Simulation summary

DFT (r2SCAN) gives a Zn atom (bonded to 4 O; 2.68 Å from the defect) at interstitial H (charge +1; as a hydroxyl; nearest metals Zn at 2.2 Å, Ga at 2.4 Å, Zn at 2.6 Å, Zn at 2.7 Å and In at 2.7 Å) in a-InGaZnO$_{4}$ (cooling rate 270 K/ps) (remark: such values missed their lab check; a learned potential made the glass) a C_Q (e²qQ/h) of ⁶⁷Zn of 22.9 MHz and an asymmetry parameter η of the electric field gradient tensor of 0.28.